Simulation summary

| compound | case | theory | remark | relaxation energy (charge -1, from the geometry of charge -2) [eV] | Huang Rhys factor (charge -1, from the geometry of charge -2) | effective phonon energy (charge -1, along the -1/-2 configuration coordinate) [meV] | effective phonon energy (charge -2, along the -1/-2 configuration coordinate) [meV] | emission width at 0 K (hole capture at charge -2) [eV] |
|---|---|---|---|---|---|---|---|---|
| ferroelectric orthorhombic hafnia | Ta$_{Hf}$, total spin moment of 2 μB in the -1 charge state and 1 μB in the -2 charge state | DD-r²SCAN | one charge is never the lowest (negative U); such values missed their lab check | 1.86 | 75 | 22 | 23 | 0.47 |